Computed values

substitutional N on the O site in amorphous In-Zn-O (In:Zn = 1:2), first shell of the O site before the defect is introduced: Zn at 1.96 Å, In at 2.22, 2.23 and 2.26 Å by DD-PBE0 (remark: a learned potential made the glass; not checked against measurements, and a related check on crystals missed; a single hole may be bound too weakly; one site in one model) => (+/0) defect level below the bottom of the conduction band 1.17 eV, (0/−) defect level below the bottom of the conduction band 1.18 eV, (+/0) defect level above the top of the valence band 1.50 eV, (0/−) defect level above the top of the valence band 1.48 eV
HCN on the (10-15) surface of ruthenium by RPBE//rev-vdW-DF2 (remark: the same calculation in rev-vdW-DF2 missed its lab check on binding energies) => ΔG_ads (harmonic approximation, 200 °C, 10 Pa) -0.51 eV, ΔG_ads (harmonic approximation, 300 °C, 10 Pa) -0.25 eV, ΔG_ads (harmonic approximation, 400 °C, 10 Pa) 0.01 eV
bare GaN(10-10), etch step CHF3(g) → CF2 (near the surface, with no covalent bond to it) + F (on 1 Ga) + H (on 1 N) (CHF3 breaking its C-F bond), 0.99 nm² cell by r²SCAN+rVV10 (remark: charges from the smooth valence density) => Bader charge on the reacting Ga in the TS 1.69 e, Bader charge on the reacting N in the TS -1.54 e, Bader charge on the reacting C in the TS 1.40 e, Bader charge on the reacting F in the TS -0.66 e
bare amorphous HfO2, ligand transfer O* + TiF4 → O-TiF3* + F*, which hands F to a top Hf atom (originally bonded to 5 O), 1.19 nm² cell by r²SCAN+rVV10 (remark: not checked against measurements; a higher saddle may lie on the way; a ligand has nearly transferred in the adsorbed state; one patch of a glass that a learned potential made) => reaction barrier with respect to the adsorbed reactant 0.90 eV
a-InGaZnO4 (low density, 5.53 g/cc), In atom (bonded to 5 O at 2.05 to 2.22 Å) (the lower in coupling of 2 such), no defects, quench #1 by r²SCAN with semicore states (remark: such values missed their lab check, which had only other elements; a learned potential made the glass) => ¹¹⁵In nuclear quadrupole coupling constant (C_Q) -217 MHz
initially bare Al(111), after adsorbing 4.8 Cl per nm², reaction 1/2 Cl2(g) → Cl(surface), 0.83 nm² cell by rev-vdW-DF2//r²SCAN+rVV10 (remark: r2SCAN+rVV10 missed its lab check; a rebuilt layer, which a real surface needn't reach) => cumulative average reaction energy up to this coverage, starting from zero -2.17 eV, mean reaction energy between 3.6 nm⁻² and this coverage -2.37 eV
gas-phase dissociative ionization e⁻ + HfCl3(NEtMe) → HfCl2(NEtMe)⁺ (rearranged) + Cl + 2 e⁻ by PBE0-D3(BJ)//ωB97X-D3(BJ) (remark: not checked against measurements) => thermodynamic energy threshold E_thr at 0 K 11.66 eV
NO adlayer on the Al-terminated RuAl(100) surface, surface cell area 1.07 nm² by rev-vdW-DF2 (remark: the surface itself rearranges; at best metastable in rev-vdW-DF2; the program warned about an electronic state) => work function for an areal density of 12.1 adsorbates per nm² 5.50 eV, average net Bader charge on each adsorbate at 12.1 nm^-2 -1.81 e
bare W(110), reaction [C5H14NSi]* + HfCl4 → Cl* + [C5H14NSi]HfCl3* at a full inhibitor layer of (dimethylamino)trimethylsilane (bound by SiMe3(NMe2) → SiC5H14N* + ½ H2; 2.0 per nm²), 1.48 nm² cell, gas at 10 Pa by transition-state theory on rev-vdW-DF2//r²SCAN+rVV10 (remark: not checked against measurements; from a constrained structure, not a true saddle; the top may be a constrained point on the way into the layer; with estimated vibrations) => base-10 logarithm of the unimolecular rate constant from the adsorbed state in s⁻¹ at 250 °C 4.5
Si-N bond-breaking reaction in wet etching of silicon nitride (modeled as a SiF3-NHSiH3 cluster) by aqueous OH⁻ with N(CH3)4⁺, extra explicit H2O: 3, etchant: 1 mol/L, preassociated, mechanism: associative by r²SCAN-D4/SMD//B3LYP-D4 (remark: this method missed its lab check; in ωB97M-V/SMD it lies below a neighboring minimum, so is no barrier from that side) => free energy of the H-transfer transition state TS3 relative to the isolated reactants at 25 °C -38.6 kJ/mol, Gibbs free energy of the fourth transition state (Si-N bond cleavage) relative to the separated reactants at 25 °C -41.3 kJ/mol
diamond cubic elemental silicon, N interstitial defect (N(i)), charge state +1, C_2v symmetry by HSE06 at r²SCAN's lattice => length of the shortest N–Si bond at the defect center in a supercell of 64 lattice sites with single-k-point sampling 1.690 Å
Si0.5Ge0.5(100)-(2×1), with one H on each dimer atom, after replacing 4.9 H per nm² by I, 1.23 nm² cell by r²SCAN+rVV10 (remark: from a provisional projection; one random arrangement of the alloy) => mean ICOHP prior to modification of the retained back-bonds to Ge and Si neighbours, for surface Si later bound to 1 newly introduced I -5.31 eV, modified-surface average ICOHP of uncleaved back bonds to germanium and silicon, for surface silicon bound to 1 of the introduced iodine atoms -5.14 eV
the reaction SiH3SiH* → SiH3* + SiH* on Si-terminated Mo3Si(110) by harmonic transition-state theory on r²SCAN+rVV10//rev-vdW-DF2 (remark: the same calculation in rev-vdW-DF2 missed its lab check on barriers; an adsorbate has partly split) => log10 of the forward rate constant in s⁻¹ at 200 °C 7.1, log10 of the forward rate constant in s⁻¹ at 300 °C 8.1, log10 of the forward rate constant in s⁻¹ at 400 °C 8.8
chromium–platinum neutral-atom pair in isolation, lowest unrestricted SCF solution located by scalar-relativistic r²SCAN => excess of α over β electrons at an interatomic distance of 1.3 Å 2, excess of α over β electrons at an interatomic distance of 1.4 Å 2, excess of α over β electrons at an interatomic distance of 1.5 Å 4, excess of α over β electrons at an interatomic distance of 1.6 Å 4, excess of α over β electrons at an interatomic distance of 1.8 Å 4, excess of α over β electrons at an interatomic distance of 2 Å 4
surface reaction Al(CH3)ClF_ads → Al(CH3)F_ads + Cl_ads on RhAl(110), Al/Rh termination by RPBE//rev-vdW-DF2 (remark: this method puts whole depositions too far uphill) => ΔE_rxn (species adsorbed separately) -0.01 eV
Pt(111) with 0.9 O per nm² on its terrace, etch step *PtO + *O → PtO2(g) (the Pt is an adatom, and takes O from the terrace), 1.07 nm² cell by transition-state theory on r²SCAN+rVV10 (remark: not checked against measurements; its electronic state is in doubt; the products lie above the transition state) => log10(k/s⁻¹) for barrier crossing at 25 °C 1.0, log10(k/s⁻¹) for barrier crossing at 250 °C 6.4, log10(k/s⁻¹) for barrier crossing at 600 °C 9.2